{"compound": "SiMe3(OMe) adsorbed on bare Rh(111)", "system": "coverage 1.01 per nm², intact", "method": "rev-vdW-DF2", "shortest O_ads–Rh_surf bond distance [Å]": 2.38}